Computed values

Ba1 N1 Nb1 O2 [P4mm]; r2SCAN; B_0 107 GPa
CaAl3Ge [Cm]; PET-OMat-S (machine-learned potential) (remark: doubtful); B_0 56 GPa
Mn4 Ni1 Pd3 [P4/mmm]; PBEsol; B_0 157 GPa
Cd2 Pb4 Se5 Te1 [P-3m1]; MACE-MPA-0 (machine-learned potential); B_0 45 GPa
As2 Cs3 Na3 [R-3m]; SevenNet-l3i5 (machine-learned potential); B_0 12 GPa
Cu1 In1 Sn1 [P6₃mc]; PBEsol; B_0 66 GPa
SrPd4In [F-43m]; PET-OMat-S (machine-learned potential); B_0 97 GPa
Co1 H6 Sc1 [R-3m]; GAM; B_0 75 GPa
As4 Be1 Ca1 Si2 [I-4]; PET-MAD-S 1.6 (machine-learned potential); B_0 59 GPa
Al1 B1 N2 [Pmc2₁]; PET-OMAD-S (machine-learned potential); B_0 261 GPa
Ca4 Cl1 I1 N2 [R-3m]; PET-OMat-S (machine-learned potential); B_0 53 GPa
Sc2InGa2N5 [C2/m]; PET-MAD-S 1.6 (machine-learned potential); B_0 207 GPa